{"compound": "bare TiN(100)", "system": "MoO2Cl2 adsorbed on a full inhibitor layer of ethanol (bound by EtOH → C2H5O* + ½ H2; 6.7 per nm²), less one molecule per cell,, 1.78 nm² cell", "method": "r²SCAN+rVV10", "remark": "not checked against measurements", "energy of molecular adsorption, with negative values meaning bound [eV]": -4.07}